Computed values

Compound	System	Method	Remark	Result
SiH3Cl* dissociation to SiH2Cl* + H* on the (112) face of Si-terminated tetragonal WSi2 carrying 4.8 CH3 per nm²	1.24 nm² cell	harmonic transition-state theory on RPBE//rev-vdW-DF2	the surface itself rearranges; the layer rearranges into a higher form than its reference, and a lower one may exist	log10 of the reverse rate coefficient in s⁻¹ per surface site at 300 °C, for unit coverages of the reacting species 2.6; common logarithm of the reaction probability per surface collision from the gas phase at 300 °C, layer blocking not included -21.4
reaction Ni(CH2CHCH)* → Ni* + CH2CHCH* on Ni-terminated δ-Ni2Si(100) (axes b < a < c) precovered with 8.6 SiCl per nm²	1.05 nm² cell	harmonic transition-state theory on optB88-vdW//rev-vdW-DF2	the same calculation in rev-vdW-DF2 missed its lab check on clean surfaces' barriers; the layer rearranges into a lower form than its reference; the surface itself rearranges; the layer rearranges into a higher form than its reference, and a lower one may exist; the layer has a lower arrangement that the search missed; the barrier may be far too high, as the path may not begin at the reactant's lowest pose; the saddle has no imaginary mode on a rigid slab	log10 of the reverse rate coefficient in s⁻¹ per surface site at 300 °C, for unit coverages of the reacting species 6.9